DFT results

- bare Mo(110) versus amorphous SiO2 with 4.1 OH per nm², initial uptake of Mo(C6H6)2 after the inhibitor (dimethylamino)trimethylsilane (100 Pa; a full layer wherever it stays), precursor at 10 Pa: transition-state theory on optB88-vdW//r2SCAN+rVV10 (no better than guessing on published processes) (remark: r2SCAN+rVV10 missed its lab check on sticking probabilities; first steps on ideal surfaces, not a film's selectivity; one patch of a glass that a learned potential made; the limits are for a further step that takes 1 s or no time; the slab has a lower form; this approach missed its lab check on selectivity; uptake on Mo(110) is rough; uptake on SiO2 is rough) lower limit of log10 of the uptake-rate ratio Mo(110)/SiO<sub>2</sub> at 250 °C 21.3, log10(uptake rate on Mo(110) / uptake rate on SiO<sub>2</sub>) at 250 °C, upper limit 23.5